monoclinic NbW<sub>3</sub>Se<sub>3</sub>S<sub>5</sub> [No. 6]
functional: r2SCAN+D3(BJ)
theoretical density: 7.410 g/cm³
average distance from each atom to its closest neighbor: 2.453 Å
a-axis lattice constant: 5.866 Å
lattice parameter b: 3.265 Å
c-axis length: 12.25 Å
interaxial angle β in the conventional cell: 95.98 degrees